Calculated properties

## cubic aluminum arsenide, Au interstitial, in the lowest-energy configuration along its migration path
r²SCAN results
remark: a rival form or path lies close; not checked against measurements
relaxation volume in charge state +1 with the Fermi level at the valence band maximum: 19.0 Å^3
relaxation volume at charge +1, Fermi level at the bottom of the conduction band: 15.8 Å^3

## H substituting for one Mo atom at a depth of 1.5 Å in Si-terminated Mo₃Si(110), H in a side position in the vacancy, including vacancy formation
rev-vdW-DF2 results
Δz of H from the topmost clean-surface atoms (positive outward): -0.37 Å
off-centre displacement of the hydrogen atom: 1.66 Å
distance between H and the closest Mo atom: 1.86 Å
net Bader charge of H: -0.34 e
maximal displacement magnitude among host atoms: 0.19 Å

## 4H-SiC(0001̄) with one H on each top C atom, etch step (*Si)3CH + O(g) → (*Si)3C• + OH(g) (O• taking H), surface unit cell of 0.98 nm²
HSE06-D3(BJ)//r2SCAN+rVV10 results
remark: not checked against measurements; on the hexagonally stacked one of this polytype's two terraces
ΔE_rxn (separated reactants → separated products): -0.14 eV

## stibnite antimony trisulfide in #62, Ta interstitial
r2SCAN+rVV10 with HSE06 band edges results
remark: a lower state may be missing; a further charge may be stable
most positive stable charge: 5 e
minimum stable charge state: -3 e

## Ir_i in amorphous WO₃, mean over the most stable site of each cell
PBEsol on r2SCAN geometries results
remark: not checked against measurements; a learned potential made the glass; charge or spin leaves the guest in some cells
trap level Et − Ev (3+/2+): 1.53 eV
trap level Et − Ev (2+/+): 1.90 eV

## gaseous CHF=CH, name: 2-fluorovinyl radical
binary-encounter-Bethe (BEB) theory on G0W0 levels//ωB97X-D3(BJ) results
remark: this method missed its lab check
total electron-impact ionization cross section at the peak: 5.58 Å²

## wurtzite gallium nitride, P-on-N substitution adjacent to a native Ga interstitial, lowest-energy configuration for each charge state
HSE06 results
remark: not checked against measurements
(+3/+1) charge transition level above the VBM at -1.5% hydrostatic volume change: 2.050 eV
(+3/+1) charge transition level above the VBM at +1.5% hydrostatic volume change: 1.973 eV
ε(+3/+1) − E_VBM at -2% biaxial (001) strain: 1.780 eV
ε(+3/+1) − E_VBM at +2% biaxial (001) strain: 2.054 eV
CTL (+3/+1) from the valence band edge at -1% strain, [100] uniaxial loading, most favourable orientation: 1.913 eV
CTL (+3/+1) from the valence band edge at +1% strain, [100] uniaxial loading, most favourable orientation: 1.985 eV

## ferroelectric Pca2_1 HfO₂(001) film sandwiched between B-terminated TiB₂(0001) electrodes under short-circuit conditions, 8 cation monolayers, single-domain state, abrupt contacts to AlB₂-type TiB₂ strained onto the film, P defined relative to centrosymmetric cubic fluorite
LDA on r2SCAN+rVV10 geometries results
remark: the same calculation in r2SCAN+rVV10 missed its lab check; includes any change in the interface's bonding
switching-induced shift of the electron injection barrier (P away from minus toward the electrode): -0.79 eV

## single Al adatom at a B-type step on Al(111) with 50% Cu in the edge row, at every other site
transition-state theory on r2SCAN+rVV10 results
remark: this method missed its lab check on barriers; the added element's arrangement is assumed
adatom jump rate per path on the terrace at 25 °C: 7.1e+09 s⁻¹
adatom jump rate per path on the terrace at 100 °C: 2.4e+10 s⁻¹
adatom jump rate per path on the terrace at 250 °C: 9.7e+10 s⁻¹

## [Si(C₂O₄)₃]2− in water, octahedral, singlet, ligand bound by 6 carboxyl O; ligand, in any protonation state: oxalate
B3LYP-D4/C-PCM with no outer waters results
harmonic wavenumber of the highest-frequency mode: 1815 1/cm

## zinc-blende indium phosphide, Bi-on-In substitution, μ_tot(q = +2) = 0 μB, μ_tot(q = +1) = 1 μB
HSE06 results
mass-weighted structural difference ΔQ = (Σ mi ΔR_i²)^½ between charge states +2 and +1: 1.60 amu^½ Å
maximum atomic displacement between charge states +2 and +1: 0.08 Å

## theta-alumina, Feᵢ migration, path: the lowest for long-range travel along one line, charge +3
HSE06 results
remark: a rival form or path lies close; the supercell may bias an open shell's anisotropy; not checked against measurements
lowest principal value of the migration dipole tensor, P_saddle − ⟨P_ground⟩ with the ground state averaged over its orientations (positive when it dilates the lattice): -6.9 eV
ΔP2 (ΔP1 ≤ ΔP2 ≤ ΔP3), principal values of the saddle-point elastic dipole minus the orientation-averaged ground-state dipole, positive = expansive: -1.6 eV
highest principal value of the activation elastic dipole tensor (saddle point minus orientation-averaged ground state, positive for expansion): 3.1 eV